compound & functional & remark & result \\
\hline
cubic PtIn2 (110)/SiO2 (001) (I-42d) & r2SCAN+rVV10 with HSE06 band edges & this method failed a lab check: a barrier's change between two metals on one substrate & barrier height Φ_Bn 3.47 eV; barrier height Φ_Bp 4.36 eV \\
P63/mmc MoTe2(0001) on P-3m1 SnS2(0001) & r2SCAN+rVV10 with HSE06 band edges & - & hole barrier from MoTe2 into SnS2 1.49 eV; electron barrier from SnS2 into MoTe2 0.420 eV \\